First-principles data

Within optB86b-vdW, LaTh4N5 (I4/m) is found to have an E_f of -1.71 eV/atom. Hg2SiSe4 (I-42m) was studied in r²SCAN+rVV10, where its B0 equals 34 GPa. Ni20Zn3B6 (Fm-3m) was studied in r²SCAN, where its ratio of the second-largest to the largest principal plasma energy equals 1, its solar absorption efficiency of a flat surface equals 36 %, its luminous transmittance in daylight (10 nm film) equals 30 %, its localised surface plasmon Q factor (−ε1/ε2) for 633 nm light equals 0.49, its reflectivity at 633 nm equals 63 % and its reflectance contrast between polarisations at 633 nm equals 0 points. Ta4Tc (I4/m) was studied in r²SCAN, where its E_f equals -0.25 eV/atom. Within r²SCAN+rVV10, the MgHg2Cd2Te5(100) surface (I-4m2) is found to have a surface energy per unit area of 0.35 J/m2. Within r²SCAN, NaCaTiTaO6 (P2_1) is found to have a total magnetic moment per atom of 0.00 Bohr magnetons per atom. Within a model fitted to full electron-phonon transport (PBEsol, on bands fitted to HSE06's, with spin-orbit coupling), BeGeP2 (I-42d) is found to have a maximum p-type power factor (direction-averaged, from a model fitted to full matrix elements) of 39 μW/(cm K²). Within r²SCAN, ordered Hf0.75Ti0.25C (Pm-3m) is found to have a density of 10.95 g/cc, an energy relative to the most stable decomposition products of 47 meV per atom, a cohesive energy (E_coh) of 7.79 eV/atom and an electronic density of states at the Fermi level N(EF) of 0.12 per eV per atom. Within AMSET without the carriers' screening of phonons (r²SCAN's bands fitted to HSE06's, with spin-orbit coupling), BaGa2SiSe6 (P1) is found to have an electron mobility at 600 K (AMSET) of 12 cm²/(V s), a maximum n-type power factor at 600 K (AMSET) of 6.4 μW/(cm K²), an n-type Seebeck coefficient S (10¹⁹ cm⁻³, 600 K, AMSET) of -346 μV/K, a peak n-type ZT at 600 K with an assumed lattice thermal conductivity of 0.25, an electron mobility μe at 600 K along the second-highest-mobility axis (AMSET) of 5 cm²/(V s) and an intrinsic electron–polar-phonon scattering rate at 600 K of 277.1 per ps. Within r²SCAN+U, Mg4VO5 (R-3m) is found to have a total magnetic moment per atom of 0.00 Bohr magnetons per atom. PbBiVO5 (C2/m) was studied in r²SCAN, where its E_f equals -1.94 eV/atom. Within r²SCAN, Ba3Ge2N2 (P21/m) is found to have a photon-energy span of the hyperbolic band of 0.62 eV, a chroma √(a*² + b*²) of 4, a CIELAB lightness of 65, a CIELAB a* of -1, a b* component in CIE L*a*b* color space of 4 and a smallest principal plasma frequency ħω_p of 0.40 eV.